- cubic copper(I) tetracyanoborate (P-43m, No. 215), Ga atom occupying a Cu lattice site, 1/4 substitution: r²SCAN cell length a 5.373 Å, mean dopant-site bond length (CN = 4) 1.867 Å, ΔV_atom/V_atom -0.669 %